First-principles data

## monoclinic HfO2 in P2_1/c, hafnium-site chromium (CrHf), charge -2, spin 2, about C1 symmetry, nucleus: O with 3 Hf at 2.06 to 2.15 Å, 2.71 Å from the atom with the most spin
HSE06 hybrid DFT results
¹⁷O principal hyperfine coupling constant (smallest in magnitude): -4.12 MHz
principal component of A(¹⁷O) with the second-largest magnitude: -4.14 MHz
¹⁷O A-tensor eigenvalue of largest magnitude: -6.50 MHz
A_iso^core(¹⁷O): 0.26 MHz

## α-quartz SiO2 in P3221, interstitial H, charge 0, spin 1/2, about C2 symmetry, nucleus: O with 2 Si at 1.61 Å, 2.31 Å from the atom with the most spin, mean of 2 alike
HSE06 hybrid DFT results
remark: this charge is never the stable one
¹⁷O principal hyperfine coupling constant (smallest in magnitude): -26.4 MHz
principal component of A(¹⁷O) with the second-largest magnitude: -26.5 MHz
¹⁷O A-tensor eigenvalue of largest magnitude: -39.8 MHz
A_iso^core(¹⁷O): 2.81 MHz

## θ-Al2O3, aluminum vacancy (VAl), charge 0, spin 3/2, on the Al site with 4 O at a mean 1.77 Å, about C2 symmetry, nucleus: O with 3 Al at 1.80 to 1.93 Å, 3.06 Å from the atom with the most spin, mean of 2 alike
HSE06 hybrid DFT results
remark: the ground state is unsure
¹⁷O principal hyperfine coupling constant (smallest in magnitude): 9.46 MHz
principal component of A(¹⁷O) with the second-largest magnitude: 9.89 MHz
¹⁷O A-tensor eigenvalue of largest magnitude: -70.1 MHz
A_iso^core(¹⁷O): 22.5 MHz